First-principles data

OH-functionalized amorphous SiO2 (4.1 groups/nm²), reaction O-H* + SiH2(NEt2)2 → O-SiH(NEt2)2* + H2 (first ligand exchange), computational cell spanning 1.45 nm^2 | HSE06-D3(BJ)//r²SCAN+rVV10 (remark: not checked against measurements; one patch of a glass that a learned potential made) | reactant Ead (negative for exothermic adsorption): -1.28 eV | E(separated products) − E(separated reactants): -1.96 eV | ΔE_rxn (separated reactants → separated products, best site found): -2.00 eV | energy of the adsorbed products relative to the separated reactants, prior to desorption: -2.03 eV | desorption energy of the gas-phase product: 0.08 eV
H-terminated Si(110) (one H per surface Si atom), etch step (*Si)(*SiH)SiF2 + HF(g) → (*SiH)SiF3 + *SiH (HF breaking the Si-Si back bond; once the site has reacted with 1 HF), lateral cell size: 1.25 nm² | RPBE//r²SCAN+rVV10 (remark: not checked against measurements) | initial-state adsorption energy Ead (negative for binding): -0.07 eV | energy of reaction (infinitely separated reactants to product): -1.85 eV
bare Si(001)-2×1 surface, reaction SiH2Cl2(g) → SiHCl2* + H* (dissociative adsorption) at the two atoms of one dimer (bare Ge and bare Ge), 2.36 nm² simulation cell | r²SCAN+rVV10 (remark: not checked against measurements) | pre-reaction adsorption energy, negative when bound: -0.46 eV | E_rxn (product vs. separated reactants): -1.74 eV